With MACE-MPA-0 (machine-learned potential), we obtain for Co₂Cu₃Pd₃ [Pmmn, no. 59] (superlattice with 2/2 periodicity) a G_Hill of 57.97 GPa, a VRH-averaged elastic modulus E of 154.4 GPa, a polycrystalline Poisson's ratio ν (Hill average) of 0.332, an aggregate compressional wave velocity VP of 4.835 km/s, an aggregate shear-wave velocity VS of 2.425 km/s and a Debye temperature from elastic constants of 342.5 K.
With SevenNet-0 (machine-learned potential), we obtain for NiSiGe [P4/nmm, no. 129] (superlattice with 1/1 periodicity) a G_Hill of 20.72 GPa, a VRH-averaged elastic modulus E of 58.88 GPa, a polycrystalline Poisson's ratio ν (Hill average) of 0.420, an aggregate compressional wave velocity VP of 5.007 km/s, an aggregate shear-wave velocity VS of 1.855 km/s and a Debye temperature from elastic constants of 256.2 K.
With PET-OMat-S (machine-learned potential), we obtain for ScInTe₂ [R3m, no. 160] a G_Hill of 18.05 GPa, a VRH-averaged elastic modulus E of 45.40 GPa, an elastic constant C11 of 50.58 GPa, an elastic constant C12 of 18.20 GPa, an elastic constant C13 of 20.45 GPa and an elastic constant C33 of 63.50 GPa.
Calculations on Hf₄Co₂NiPd [Pmm2, no. 25] (superlattice with 1/1 periodicity) with PET-OMat-S (machine-learned potential) yield a G_Hill of 36.97 GPa, a VRH-averaged elastic modulus E of 102.6 GPa, a polycrystalline Poisson's ratio ν (Hill average) of 0.388, an aggregate compressional wave velocity VP of 4.029 km/s, an aggregate shear-wave velocity VS of 1.725 km/s and a Debye temperature from elastic constants of 227.3 K.
With PET-OMAD-S (machine-learned potential), we obtain for Nb₂V₂PdIn [Cmm2, no. 35] (superlattice with 2/2 periodicity) a G_Hill of 46.93 GPa, a VRH-averaged elastic modulus E of 128.1 GPa, a polycrystalline Poisson's ratio ν (Hill average) of 0.365, an aggregate compressional wave velocity VP of 4.999 km/s, an aggregate shear-wave velocity VS of 2.304 km/s and a Debye temperature from elastic constants of 307.1 K.
Calculations on HfPdRuCu [P4/mmm, no. 123] (superlattice with 1/1 periodicity) with PET-OMAD-S (machine-learned potential) yield a G_Hill of 86.12 GPa, a VRH-averaged elastic modulus E of 223.3 GPa, an elastic constant C11 of 283.1 GPa, an elastic constant C12 of 113.0 GPa, an elastic constant C13 of 150.0 GPa and an elastic constant C33 of 256.6 GPa.
With SevenNet-0 (machine-learned potential), we obtain for Cr₃Au [Pm3̄n, no. 223] a G_Hill of 33.40 GPa, a VRH-averaged elastic modulus E of 94.44 GPa, an elastic constant C11 of 265.6 GPa, an elastic constant C12 of 141.7 GPa, an elastic constant C44 of 21.51 GPa and a frequency of the highest optical mode at Γ in the computed cell of 231.4 1/cm.
With SevenNet-l3i5 (machine-learned potential), we obtain for TiPtCuAu [I4̄m2, no. 119] a G_Hill of 32.51 GPa, a VRH-averaged elastic modulus E of 91.42 GPa, an elastic constant C11 of 184.1 GPa, an elastic constant C12 of 160.5 GPa, an elastic constant C13 of 141.0 GPa and an elastic constant C33 of 207.8 GPa.